Calculated properties

We ran r²SCAN on barium monoferrite (BaFe2S4) and found that its electron effective mass is 3.02 m_e.
When CdIn2Se4 in I-42m, #121 is calculated with a calculation of effective masses (r2SCAN on HSE06's structure, without spin-orbit coupling), the hole mass in the lightest direction is 0.64 mₑ, the hole mass in the heaviest direction is 0.97 mₑ, the holes' distance to the next band at their edge is 0.00 eV, the electrons' least distance to the next band, among the states near their edge is 1.81 eV, the holes' least distance to the next band, among the states near their edge is 0.00 eV and the mean mass of the heavier carrier in r2SCAN is 0.72 mₑ.
We ran r²SCAN on ZnMoO4 in P2/c and found that its calculated Kane energy of the transition across the least direct gap is 0.47 eV.
When RhPS in P213 is calculated with r²SCAN, the density is 6.06 g/cm³, the energy above competing phases is 17 meV/atom and the cohesive energy is 4.78 eV/atom. In experiments on RhPS (pyrite type), the density is 6.14 g/cm³ (298 K, X-ray density).